Formula & Space group & System & Method & Result \\
\hline
tetragonal ILa$_{2}$O$_{4}$Yb & P4/mmm, No. 123 & biaxial ε$_{∥}$ = +3%, (001) plane & hybrid DFT (HSE06) & lattice parameter a 4.129 Å; unit-cell edge length c 9.525 Å; mass density 6.564 g/cc; mean nearest-neighbour (NN) spacing 2.500 Å; min. I–1NN distance 3.814 Å; distance from I to its farthest first-shell neighbor 4.129 Å \\
tetragonal Ni$_{8}$Si & I4/mmm, No. 139 & - & DFT (r2SCAN) & formation energy per atom -0.17 eV/atom \\